Computed values

monoclinic (P21/c) ZrO2 with Bi on 18.8% of the cation sites and compensating vacancies on 4.69% of the O sites, stress-free, one quasi-random Zr26Bi6O61 cell
functional: r2SCAN+rVV10
remark: not checked against measurements
B_H: 138 GPa
isotropic aggregate shear modulus, (G_V + G_R)/2: 72 GPa

monolayer MoS2, one impact of a neutral 25 eV Ar atom, incident along the normal, aimed at a point 0.1 Å from the middle of the widest gap between the top atoms, on a line that passes 1.73 Å from S at the top and 1.87 Å from S at the top, slab at 0 K, at the moment of the greatest force on the projectile
functional: HSE06 on r2SCAN geometries
remark: not checked against measurements; one trajectory, not a mean
PE vs. resting slab + distant projectile: 10.94 eV